DFT results

According to optB88-vdW//r2SCAN+rVV10, the reaction MoOF3* + H2 → MoHF3(OH)* on methylated amorphous SiO2 (a model of SiOCH), with 2.8 Si-CH3 and 1.4 OH per nm², carrying the product of O-H* + MoOF4 → O-MoOF3* + HF (1.45 nm² cell) (remark: not checked against measurements; one patch of a glass that a learned potential made; the adsorbed and transition states count from slightly different forms of the surface; the reference surface relaxed to a lower form; the slab may have a lower form) has an activation barrier (from the adsorbed state) of 2.19 eV.
At the HSE06-D3(BJ)//r2SCAN+rVV10 level, the reaction PH2(tBu) → PH2* + tBu* (opening one of the surface's Si-Si bonds; PH2(tBu) = (tert-butyl)phosphine) on Si(100)-(2×1), with one H on each dimer atom (1.18 nm² cell) (remark: r2SCAN+rVV10 missed its lab check on barriers) shows an activation barrier (from the adsorbed state) of 2.13 eV and a transition-state energy (relative to the separated reactants) of 1.68 eV.
According to HSE06-D3(BJ)//r2SCAN+rVV10, the etch step (*N)2SiF2 + HCOOH(g) → (*N)SiF2(OCHO) + *NH (HCOOH breaking the Si-N back bond; once the site has reacted with 1 HF; the site also has a dative bond to *NH2) on β-Si3N4(0001) (NH2: 6.0 nm⁻², NH: 6.0 nm⁻²) (1.50 nm² supercell) (remark: r2SCAN+rVV10 missed its lab check on barriers) has an activation barrier (from the adsorbed state) of 3.33 eV and a transition-state energy (relative to the separated reactants) of 2.53 eV.
At the optB88-vdW//r2SCAN+rVV10 level, the reaction C4H7O2* + H* → nPrCOOH at a full inhibitor layer of butanoic acid (bound by nPrCOOH + OH* → C4H7O2* + H2O; 5.0 per nm²) on amorphous HfO2 film surface with an areal OH density of 6.7/nm² (1.19 nm² surface unit cell) (remark: r2SCAN+rVV10 missed its lab check on layers' densities and losses; one patch of a glass that a learned potential made) shows an activation barrier of 1.30 eV, a reaction energy (to the adsorbed products) of 1.30 eV, a reaction energy (to the separated products) of 2.64 eV and a desorption energy of the gaseous product of 1.34 eV.
According to rev-vdW-DF2//r2SCAN+rVV10, the etch step (*Ge)2GeF2 + HF(g) → (*Ge)GeF3 + *GeH (HF breaking the Ge-Ge back bond; once the site has reacted with 1 F2) on Si0.5Ge0.5(100)-(2×1), with one F on each dimer atom (1.22 nm² cell) (remark: r2SCAN+rVV10 missed its lab check on barriers; one random arrangement of the alloy) has an activation barrier (from the adsorbed state) of 1.76 eV, a transition-state energy (relative to the separated reactants) of 1.30 eV and a reverse barrier of 1.26 eV.
At the r2SCAN+rVV10 level, the reaction O-H* + Hf(NMe2)4 → O-Hf(NMe2)3* + HNMe2 (first ligand exchange) on TiN(111), with a full layer of O in the places of the next N, and H on one O in three (surface cell area 0.93 nm²) (remark: this method missed its lab check on barriers; no saddle was found) shows an activation barrier (from the start of the path) of 0.00 eV.
According to RPBE//r2SCAN+rVV10, the reaction Cl* + H* → HCl(g) (recombinative desorption) at neighbouring atoms of two dimers in one row (Si-Cl and Si-H) on otherwise H-covered Si(001)-2×1, with one C atom just under the site (2.36 nm² cell) (remark: r2SCAN+rVV10 missed its lab check on barriers; the saddle may be that of another motion) has an activation barrier of 2.68 eV, a reverse barrier (from the adsorbed products) of -0.11 eV and an overall barrier (largest rise from any state to a later one, desorption included) of 2.79 eV.
According to r2SCAN+rVV10, the reaction Cu(acac)2 → Cu(acac)* + acac* (dissociative adsorption) on bare Rh(111) (0.99 nm² cell) (remark: this method missed its lab check on barriers; a higher saddle may lie on the way; crowded by its periodic images; r2SCAN+rVV10's magnetism here may be an artefact; the saddle covers only a later part of the step) has an activation barrier (from the start of the path) of 0.56 eV, a transition-state energy (relative to the separated reactants) of -2.80 eV, a reverse barrier of 0.61 eV and an overall barrier (largest rise from any state to a later one) of 0.56 eV.